Calculated properties

Task: estimate the HISS result for the Sn-vacancy pair (SnIn–VO) in IGZO (InGaZnO4) (space group P2/m) (with its cations ordered, on the In site with 6 O neighbours at a mean 2.19 Å and the O site with 3 In + 1 Zn neighbours at a mean 2.12 Å, net spin 1 μB at charge +2 and 0 μB at charge +1) (remark: one charge is never the lowest (negative U); the pair isn't bound at some charges; such barriers missed their lab check, and real ones can be far lower).
Answer: classical electron capture barrier at charge +2 from the configuration coordinate diagram 0.05 eV, Marcus barrier for conduction-band electron capture by the +2 charge state 0.02 eV, classical barrier for hole capture at charge state +1 (configuration-coordinate diagram) 0.44 eV and Marcus activation energy for hole capture by the defect in charge state +1 0.46 eV

Task: estimate the HISS result for a S-for-N substitution (SN) in beta-silicon nitride (on the N site with 3 Si neighbours at a mean 1.73 Å, net spin 1 μB at charge 0 and 0 μB at charge -1) (remark: one charge is never the lowest (negative U); such barriers missed their lab check, and real ones can be far lower).
Answer: classical electron capture barrier at charge 0 from the configuration coordinate diagram 0.11 eV, Marcus barrier for conduction-band electron capture by the 0 charge state 0.13 eV and Marcus activation energy for hole capture by the defect in charge state -1 1.53 eV